Computed values

formula; space group; system; functional; remark; isotropic component of the ⁹¹Zr hyperfine tensor [MHz]
monoclinic ZrO2; P21/c; Au on Zr's site, charge -2, spin 1/2, about C1 symmetry, nucleus: Zr with 7 O at 2.07 to 2.30 Å, 3.05 Å from the atom with the most spin; HSE06; "hardly checked against measurements for such a metal; the isotropic part is numerically unsure by about 3 MHz; the isotropic part lacks core polarization"; 3.50